Computed values

| formula | symmetry | system | theory | result |
|---|---|---|---|---|
| Pt2CuGa | I4/mmm | - | r²SCAN | unit cell dimension a 3.999 Å; length of lattice vector c 6.968 Å; volumetric mass density 15.60 g/cc; average nearest-neighbor distance 2.652 Å; shortest nearest-neighbor distance 2.652 Å |
| La2GaN3 | C2/c, No. 15 | (001) surface plane, t_film = 17.8 Å | r²SCAN | EA 2.0 eV |
| Ga2PSb | C2/m | (010) surface, 3.7 Å film | GGA-PBEsol | average nearest-neighbor distance 2.422 Å; slab thickness d between the centres of the outermost atoms 2.631 Å; shortest nearest-neighbor distance 2.349 Å |
| Ag3Al5 | P2/m | neutral Ag-on-Al antisite (next to 4 Ag and 8 Al), 32-atom cell, Ag-rich | PET-MAD-S 1.6 (machine-learned potential) | energy of formation 0.0 eV |
| PbGaF5 | C2/c, No. 15 | - | LDA | hole effective mass (harmonic mean over directions) 2.202 mₑ |
| TaAu5 | C2/m, No. 12 | (110) surface plane, t_film = 5.6 Å | r2SCAN+D3(BJ)-ATM | work function Φ 4.8 eV |
| ZrMn6AlSn5 | P-6m2, No. 187 | indium replacing tin (InSn) (site 3 of 4), 1 of 15 replaced | BEEF-vdW | near-Fermi-level density of states (DOS, window half-width ≈ 0.4 eV) 0.631 states/eV per atom; spin polarization ratio near the Fermi energy 0.29 %; highest spin magnetic moment among all atomic sites 2.249 μ_B |
| Si6CSn3Ge2 | C2, No. 5 | - | SevenNet-0 (machine-learned potential) | Voigt–Reuss–Hill shear modulus 23.16 GPa; Hill-averaged Young's modulus 62.50 GPa; ω_max(Γ) of the simulation cell 564.3 1/cm; ΔE_mix vs. C2 Si6CGe5 and C2 Si6CSn5 6.623 meV atom⁻¹; Voigt-Reuss-Hill Poisson ratio ν_VRH 0.349; polycrystalline P-wave velocity 4.798 km/s |